{"compound": "RbTlH2", "space_group": "Cmcm", "method": "DFT-r2SCAN", "D_calc [g/cm3]": 4.97, "formation energy ΔE_cp relative to the most competing phases [meV/atom]": 49, "cohesive energy [eV per atom]": 1.96}
{"compound": "MgBa₂F₆", "space_group": "Fm3̄m", "method": "DFT-r2SCAN", "D_calc [g/cm3]": 5.16, "formation energy ΔE_cp relative to the most competing phases [meV/atom]": 64, "cohesive energy [eV per atom]": 5.24}
{"compound": "In₂CdS₄", "space_group": "I4̄", "method": "r2SCAN+rVV10", "D_calc [g/cm3]": 4.38, "formation energy ΔE_cp relative to the most competing phases [meV/atom]": 59, "cohesive energy [eV per atom]": 3.46, "observed": "In2CdS4 (spinel, Fd-3m): density 4.934 g/cm³ (X-ray density)"}
{"compound": "RuSmSi", "space_group": "P4/nmm", "method": "DFT-PBE", "D_calc [g/cm3]": 7.68, "formation energy ΔE_cp relative to the most competing phases [meV/atom]": -26, "N(E_F) [per eV per atom]": 0.79}
{"compound": "LuLaSeS₂", "space_group": "Pnma", "method": "DFT-PBE", "D_calc [g/cm3]": 6.13, "formation energy ΔE_cp relative to the most competing phases [meV/atom]": -8, "cohesive energy [eV per atom]": 5.51}
{"compound": "NiCuLa₂O₄", "space_group": "I4/mmm", "method": "DFT-PBE", "D_calc [g/cm3]": 7.17, "formation energy ΔE_cp relative to the most competing phases [meV/atom]": 236, "cohesive energy [eV per atom]": 5.76, "N(E_F) [per eV per atom]": 0.21}
{"compound": "MnZnLu₂O₆", "space_group": "P2₁/c", "method": "DFT-r2SCAN", "D_calc [g/cm3]": 8.84, "formation energy ΔE_cp relative to the most competing phases [meV/atom]": 10, "cohesive energy [eV per atom]": 5.94}
{"compound": "MnCoF₄", "space_group": "P2/m", "method": "r2SCAN+U", "D_calc [g/cm3]": 4.29, "formation energy ΔE_cp relative to the most competing phases [meV/atom]": 32}
{"compound": "chalcopyrite InLiSe₂", "method": "r2SCAN+rVV10", "D_calc [g/cm3]": 4.49, "formation energy ΔE_cp relative to the most competing phases [meV/atom]": -73, "cohesive energy [eV per atom]": 3.44, "observed": "InLiSe2 (orthorhombic, Pna21): density 4.47 g/cm³"}
{"compound": "Cs₆OTeBr₂", "space_group": "R3", "method": "r2SCAN+rVV10", "D_calc [g/cm3]": 4.04, "cohesive energy [eV per atom]": 2.81}
{"compound": "Heusler SnTiPd₂", "space_group": "Fm3̄m", "method": "DFT-PBE", "D_calc [g/cm3]": 9.31, "formation energy ΔE_cp relative to the most competing phases [meV/atom]": 1, "cohesive energy [eV per atom]": 4.56, "N(E_F) [per eV per atom]": 0.63}
{"compound": "zinc-blende GaAs", "space_group": "F-43m", "method": "DFT-r2SCAN", "D_calc [g/cm3]": 5.28, "formation energy ΔE_cp relative to the most competing phases [meV/atom]": -454, "cohesive energy [eV per atom]": 3.31, "observed": "density 5.317 g/cm³ (zincblende), cohesive energy 146 kcal/mol (ZnS type, atomization enthalpy at 298 K, thermochemical cycle)"}